Computed values

Within r2SCAN+rVV10, the reaction [C4H9O3P]H* + Ru(EtCp)(dmpd) → [C4H9O3P]Ru(EtCp)* + Hdmpd (Ru(EtCp)(dmpd) = (2,4-dimethylpentadienyl)(ethylcyclopentadienyl)ruthenium) at a full inhibitor layer of butylphosphonic acid (bound by BuPO3H2 + OH* → PC4H10O3* + H2O; 3.4 per nm²) on amorphous SiO2 surface with an OH density of 4.1 nm⁻² (cell footprint 1.45 nm²) (remark: an unconfirmed saddle; one patch of a glass that a learned potential made; the slab has a lower form) is found to have a dTS(H–C), reacting atoms of 2.09 Å, a dTS(Ru–O), reacting atoms of 2.46 Å, a dTS(O–H), reacting atoms of 0.99 Å, a reacting ruthenium–carbon distance at the transition state, shortest of 5 of 2.14 Å and a longest reacting Ru–C distance at the TS (of 5) of 3.59 Å.

Within r2SCAN+rVV10, the reaction O-H* + Hf(MeCp)2Me(OMe) → O-Hf(MeCp)2(OMe)* + CH4 (Hf(MeCp)2Me(OMe) = methoxo(methyl)bis(methylcyclopentadienyl)hafnium) at a full inhibitor layer of (dimethylamino)trimethylsilane (bound by SiMe3(NMe2) + H* → SiC3H9* + C2H7N; 2.5 per nm²) on amorphous HfO2 surface with an OH density of 6.7 nm⁻² (cell footprint 1.19 nm²) (remark: a spectator ligand has slipped on or left its metal; one patch of a glass that a learned potential made) is found to have a dTS(H–C), reacting atoms of 1.50 Å, a dTS(Hf–O), reacting atoms of 2.14 Å, a dTS(O–H), reacting atoms of 1.15 Å and a dTS(Hf–C), reacting atoms of 2.49 Å.